Calculated properties

amorphous Ga-Zn oxide (Ga:Zn = 2:1), Zn atom (bonded to 4 O; 3.13 Å from the defect) at interstitial H (charge -1; as H on metal; nearest metals Ga at 1.6 Å, Ga at 2.7 Å, Zn at 3.0 Å, Zn at 3.0 Å and Ga at 3.1 Å) | r2SCAN meta-GGA (remark: such values missed their lab check; a learned potential made the glass; usually not the lowest form at this charge) | electric quadrupole interaction constant C_Q(⁶⁷Zn) -22.5 MHz | EFG asymmetry parameter η 0.58
a shorted capacitor of polar (Pca21) Hf0.5Zr0.5O2 (001) between W(110) electrodes, 8 cation planes thick, ordered alloy, bcc W strained to fit the film, abrupt single-domain model, polarization counted from cubic fluorite, with Hf in place of all the outermost cations at its top interface, polarized away from the top interface | r²SCAN+rVV10 (remark: not checked against measurements) | P<sub>⊥</sub>(mid-film)/P<sub>⊥</sub>(bulk) 108 %
amorphous In-Zn-O with In:Zn = 2:1, Zn atom (bonded to 4 O at 1.92 to 1.98 Å), defect-free, quenched sample 6 | r2SCAN meta-GGA (remark: such values missed their lab check; a learned potential made the glass) | electric quadrupole interaction constant C_Q(⁶⁷Zn) -12.8 MHz | EFG asymmetry parameter η 0.76
wurtzite ZnO with Co on 16.7% of the cation sites, stress-free, one quasi-random Zn40Co8O48 cell, lowest unconstrained path found for polarization reversal in 48 formula units | HSE06 on r²SCAN+rVV10 geometries (remark: not checked against measurements; a structure has almost no gap, so the k-mesh may be too coarse) | polarization reversal barrier 56.3 meV per formula unit
AlAs (F-43m) with Se on 6.25% of the As sites (1.4×10²¹ cm⁻³), periodic array of neutral dopants, at the undoped r2SCAN lattice, no spin-orbit coupling | HSE06 on r²SCAN geometries (remark: not checked against measurements) | free-electron count per dopant 1 | computed undoped band-gap energy E<sub>g0</sub> 2.085 eV
hydroxylated β-Ga<sub>2</sub>O<sub>3</sub>(010) surface with 5.8 terminal and 5.8 bridging OH groups per nm², C atom (in C2F3O2; bonded to 2 O and C) of the adsorbed product of the step OH* + CF3COOH → O2CCF3* + H2O, coverage 0.73 per nm² | PBEsol ΔSCF on r²SCAN+rVV10 geometries (remark: not checked against measurements; the product may have lower forms; less sure, as electrons probably drifted into a level that the hole pulls down) | C 1s XPS chemical shift referenced to the C atom bonded to C and 2 O in the free CF<sub>3</sub>COOH molecule -2.28 eV
a-InGaZnO<sub>4</sub> surface at a coverage of 6.9 OH/nm², band of the Ga-F stretch of F bonded to Ga and W (mixed with the Zn-O stretch of OH bonded to two Zn; one mode per cell) at the reacting site before the step O-H* + O-WF5* → (O)2WF4* + HF (earlier: WF6 binds at O-H and loses F as HF), 1.2 nm² cell | r²SCAN+rVV10 (remark: one small patch, and a learned potential made the glass) | average length of the stretching bonds 1.948 Å | Cartesian force constant of the bonded pair projected onto the bond axis 6.1 eV/Å²
H/InN(000-1), reaction CH3(g) + H* → CH4(g) (abstraction by a radical) at a surface N atom, H on three top atoms in four, 1.30 nm² cell | r²SCAN+rVV10 | zero-point vibrational energy (ZPVE) correction to the barrier height, measured from the adsorbed state -0.08 eV | zero-point correction to E<sub>TS</sub>, with the separated reactants as the zero of energy -0.03 eV | zero-point vibrational energy (ZPVE) correction to the adsorption energy of the reactant before it reacts 0.05 eV | zero-point energy correction to the reaction energy from the separated reactants to the separated products 0.09 eV